DFT results

When tetragonal Os$_{2}$Al$_{3}$ (I4/mmm, No. 139) is calculated with r²SCAN, the magnetic moment is 0.00 μB per atom. When monoclinic RbKNa$_{2}$Bi$_{2}$Si$_{2}$O$_{7}$(CO$_{3}$)$_{2}$ (P2, No. 3) is calculated with r²SCAN+rVV10 (remark: or more), the largest principal effective mass of holes is 50 m₀. We ran r²SCAN on rhombohedral ThTaN$_{3}$ (R3m, No. 160) and found that its volume per atom is 13.7 Å^3/atom. When tetragonal Li$_{2}$MnTiO$_{4}$ (P4$_{1}$22, No. 91) (ion: Li, by: vacancy, directions: 3) is calculated with a search for hops corrected in HSE06 (with a learned potential, which alone relaxed some or all structures), the HSE06 hybrid-functional 3D percolation barrier for lithium vacancy hopping is 0.22 eV. When the $\mathrm{C_{i}}$ defect in tetragonal La$_{15}$Pt$_{44}$B$_{16}$ (I4/mmm, No. 139) is calculated with r²SCAN, the E$_{bind}$ (single C interstitial) is 0.91 eV, the change in cell volume induced by one extra carbon atom is 6.5 Å³ and the C-induced change in net cell magnetic moment (one atom added) is 0.00 μ_B. When the (101) surface of monoclinic Cs$_{2}$Ga(NH$_{2}$)F$_{4}$ (P2$_{1}$, No. 4) is calculated with r²SCAN, the surface energy is 0.25 J/m2. We ran HSE06 on tetragonal CaBeSi$_{2}$S$_{6}$ (P4/nbm, No. 125) and found that its calculated smallest valence-to-conduction band separation at the same k-point is 3.71 eV. We ran r²SCAN on orthorhombic PdAg$_{2}$Se (Cmcm, No. 63) and found that its volume per atom is 18.5 Å^3/atom.